Crystal & Space group & Theory & Result & lab value \\
\hline
NbWNi2B2 & Pmn21 & PBE & V/N 10.7 Å³/atom & - \\
LaNiAsO6 & P312 & r²SCAN & V/N 12.0 Å³/atom & - \\
NaAg2TaO4 & P2/c & r²SCAN & crystallographic density D$_{x}$ 7.00 g/cm³; formation energy with respect to competing phases 28 meV atom⁻¹; energy of cohesion 5.11 eV atom⁻¹ & - \\
K$_{2}$P$_{3}$ & Fmmm & r²SCAN+rVV10 & net magnetic moment μ 0.00 Bohr magnetons per atom & - \\
DyMn$_{6}$Ge$_{6}$ & P6/mmm & r²SCAN & E$_{form}$ -0.29 eV atom⁻¹ & - \\
Cs2Au3S2Cl & R-3m & PBE & crystallographic density D$_{x}$ 5.56 g/cm³; energy of cohesion 3.11 eV atom⁻¹ & - \\
hematite (iron(III) oxide) & - & r²SCAN linear response, Monte Carlo & T_N (linear response) 1046 K & Néel temperature 956 K (hematite (α, corundum type), weakly ferromagnetic below this temperature) \\
Tl$_{2}$PdCl$_{4}$ & P4/mmm & r²SCAN & net magnetic moment μ 0.00 Bohr magnetons per atom & - \\
Gd3PdAl5 & P-62m & r²SCAN & E$_{form}$ -0.65 eV atom⁻¹ & - \\
Li$_{2}$Mn$_{3}$F$_{8}$ & P$\bar{1}$ & r²SCAN+U & V/N 11.7 Å³/atom & - \\
Sc$_{2}$InCl$_{2}$F$_{5}$ & I4/mmm & r²SCAN+rVV10 & E$_{form}$ -3.22 eV atom⁻¹ & - \\
ilmenite LN & - & r²SCAN & calculated energy band gap 4.42 eV & LiNbO3 (R3c): band gap 3.9 eV \\